{"formula": "F6 Pb1 Te1", "sg": "P21/c, monoclinic", "xc": "r²SCAN + SOC", "valence-band spin-splitting energy [meV]": 0.00, "valence-band linear Rashba/Dresselhaus spin-splitting coefficient [eV Å]": 0.00, "SOC-induced conduction-band spin splitting [meV]": 0.00, "spin-splitting coefficient α_CB [eV Å]": 0.00}
{"formula": "C20H32CoN10O8", "sg": "P-1, triclinic", "xc": "r²SCAN+rVV10", "E_above_hull [meV/atom]": 274, "E_coh [eV per atom]": 4.52, "density [g/cm^3]": 1.56}
{"formula": "Br5 Mn1 Na1", "sg": "P-1, triclinic", "xc": "r²SCAN+U+rVV10", "V/N [Å^3/atom]": 28}
{"formula": "Al7 Ba2 Zn1", "sg": "P-4m2, tetragonal", "xc": "DFT (r2SCAN)", "remark": "metallic, and in good metals electrons carry most of the heat", "Wiedemann–Franz electronic thermal conductivity at 300 K [W/mK]": 27, "ratio of bulk to shear moduli (K/G)": 1.53, "longitudinal sound velocity [km s⁻¹]": 5.18, "transverse wave speed c_T [km s⁻¹]": 3.06, "mean sound speed [km s⁻¹]": 3.39, "Debye temperature θ_D [K]": 353, "minimum lattice thermal conductivity [W/mK]": 0.77}
{"formula": "I1 O6 Pb2 Rb1", "sg": "P21/c, monoclinic", "xc": "DFT (r2SCAN)", "avg. Bader vol. (Rb) [Å³]": 24.3, "avg. Bader vol. (Pb) [Å³]": 23.3, "avg. Bader vol. (I) [Å³]": 8.6, "avg. Bader vol. (O) [Å³]": 14.7}
{"formula": "Al3 Pd1 Zr2", "sg": "R-3m, rhombohedral", "xc": "DFT (r2SCAN)", "ρλ along the worst axis [×10⁻¹⁶ Ω m²]": 16.3, "transport spin polarization [%]": -10}
{"formula": "Ca1 Si2 Y2", "sg": "P4/mbm, tetragonal", "xc": "DFT (r2SCAN)", "wavelength of the reflectance dip [nm]": 490, "reflectance R(λ_dip) [%]": 42}
{"formula": "KAuS2", "sg": "P4/mbm", "xc": "r²SCAN+rVV10", "E_above_hull [meV/atom]": 0.0, "E_coh [eV per atom]": 3.41, "density [g/cm^3]": 5.19, "energy of formation including the spin-orbit interaction [eV per atom]": -0.706}
{"formula": "Cd1 Fe1 O12 P3 Sn1", "sg": "R3c, rhombohedral", "xc": "r²SCAN+U", "maximum spin moment within an atomic sphere [Bohr magnetons]": 4.04, "average spin splitting within 1 eV below the valence band maximum [eV]": 0.008, "splitting between spin-up and spin-down bands averaged over the bottom 1 eV of empty states [eV]": 0.002, "ΔE (lowest non-altermagnetic order minus lowest altermagnetic order) [meV per magnetic atom]": 5.6}
{"formula": "Ag2 Mg8 Ni1", "sg": "C2/m, monoclinic", "xc": "DFT (r2SCAN)", "⟨q_Bader⟩(Mg) [e]": 1.38, "⟨q_Bader⟩(Ni) [e]": -4.49, "⟨q_Bader⟩(Ag) [e]": -3.29}
{"formula": "Ag2 Cl3 Cs1", "sg": "Immm, orthorhombic", "xc": "r²SCAN+rVV10", "conduction-band effective mass along c [m0]": 0.35, "conduction-band effective mass along b [m0]": 0.38, "electron mass parallel to the a-axis [m0]": 0.39}
{"formula": "Ba3Pd8In", "sg": "R3m", "xc": "DFT (r2SCAN)", "R(450 nm) [%]": 49, "R(550 nm) [%]": 54, "R(633 nm) [%]": 56, "R(650 nm) [%]": 57}
{"formula": "Au8 Sc1 Zn4", "sg": "I4/mmm, tetragonal", "xc": "DFT (r2SCAN)", "calculated bandgap [eV]": 0.0}
{"formula": "Cs3 La1 Pm2 S6", "sg": "C2/m, monoclinic", "xc": "r²SCAN+rVV10", "m*_h,b [m0]": 0.94, "hole effective mass along [100] [m0]": 0.94, "effective hole mass along the ab-plane normal [m0]": 3.7}
{"formula": "Cm2SiBr2", "sg": "P-3m1, trigonal", "xc": "r²SCAN+rVV10", "shortest Cm–Si bond length [angstrom]": 2.91, "shortest Cm–Br bond length [angstrom]": 3.00}
{"formula": "Mn3Pd12Ga", "sg": "P4/mmm", "xc": "DFT (r2SCAN)", "bulk elastic modulus [GPa]": 165}